Ni(CH<sub>2</sub>CHCH<sub>2</sub>)<sub>2</sub>/SiH<sub>4</sub>/H<sub>2</sub> thermal ALD process for Ni<sub>2</sub>Si on Ni-terminated δ-Ni<sub>2</sub>Si(100) (indexed with b < a < c), doses: 10 Pa for 2 s then 100 Pa for 10 s then 100 Pa for 10 s, with 5 s purges by a mean-field microkinetic model on optB88-vdW//rev-vdW-DF2 (worse than guessing on published processes) (remark: this model missed its lab check; growth from the precursor alone may be false; the precursor already loosens a ligand as it lands; the model has no sink for the precursor's carbon, so any that stays limits growth; saturation is unsure, as dense layers rebuild the surface; unlimited, CVD-like growth from an endless supply of gas, off the film's composition, with solid C favoured; the amount may depend on the film's assumed reach) -> net Ni deposition per ALD cycle at 300 °C 1400 atoms/nm², net Si deposition per ALD cycle at 300 °C 2800 atoms/nm²
thermal ALD of NiSi films on a (111)-oriented, Ni/Si-terminated NiSi substrate by successive exposures to Ni(1,4-diisopropyl-1,4-diazabutadiene)2 and SiH<sub>4</sub>, doses: 10 Pa for 2 s then 100 Pa for 10 s, with 5 s purges, iPr-dad: 1,4-diisopropyl-1,4-diazabutadiene by a mean-field microkinetic model on r²SCAN+rVV10//rev-vdW-DF2 (worse than guessing on published processes) (remark: this model missed its lab check; growth from the precursor alone may be false; the model has no sink for the precursor's carbon, so any that stays limits growth; no growth of NiSi, with solid SiC favoured; that may be false, as this functional puts deposition too far uphill; not yet steady) -> net Ni deposition per ALD cycle at 400 °C 0.00 atoms/nm², net Si deposition per ALD cycle at 400 °C 0.00 atoms/nm²